Computed values

When PtIrRh$_{2}$Mn$_{4}$ [I4/mmm, tetragonal] (reaction: release_Mn) is calculated with the RPA on a reaction (on r²SCAN's orbitals), the reaction energy for release of solid Mn (RPA) is 0.76 eV per Mn atom.